Computed values

Calculations on LaSc$_{3}$InN$_{5}$ [Imm2] with r2SCAN meta-GGA yield a theoretical min. direct gap of 0.511 eV.
Calculations on Al4N3P [Cm] (+1.5% shear strain between [010] and [100]) with HSE06 hybrid DFT yield a theoretical min. direct gap of 1.298 eV, a strain energy E$_{s}$ of 0.805 meV per atom and a stress in shear of 1.370 GPa.
With HSE06 hybrid DFT, we obtain for GaAl3As2P2 [P3m1] a theoretical min. direct gap of 2.244 eV.
With sX-LDA, we obtain for tetragonal silicon disulfide [I-42d] (-1.6% biaxial strain in the (100) plane) a theoretical min. direct gap of 3.731 eV.
Calculations on Mg$_{2}$Cd$_{2}$Zn$_{2}$SO$_{5}$ [C2] with r2SCAN meta-GGA yield a theoretical min. direct gap of 1.042 eV.
Calculations on Ag$_{2}$CdGeS$_{2}$Se$_{2}$ [Fmm2] with DFT (PBEsol) (remark: doubtful: the gap is so narrow that the bands may be crossed or inverted) yield a theoretical min. direct gap of 0.041 eV.
Calculations on InSbTe$_{3}$ [P2$_{1}$/m] with HSE06 hybrid DFT (remark: doubtful) yield a theoretical min. direct gap of 0.972 eV.
With M06-HF, we obtain for CdHgS2 [P-4m2] (at 2 GPa) a theoretical min. direct gap of 5.834 eV.
With HSE06 hybrid DFT, we obtain for Au$_{2}$Ga$_{2}$S$_{3}$Se [C2] a theoretical min. direct gap of 1.796 eV.
Calculations on AgMg$_{2}$AlO$_{4}$ [I-42m] with HSE06 hybrid DFT yield a theoretical min. direct gap of 3.546 eV and a directional harmonic mean hole mass ⟨1/m$_{h}$*⟩⁻¹ of 1.815 mₑ.
With HSE06 hybrid DFT, we obtain for orthorhombic ZnGeN2 [Pna21] (+1.5% biaxial strain in the (001) plane) a theoretical min. direct gap of 3.171 eV. Experimentally, unstrained ZnGeN2 (Pna21) has a band gap of 3.2 eV.
Calculations on SiGe [P-6m2] with M06-SX yield a theoretical min. direct gap of 1.212 eV.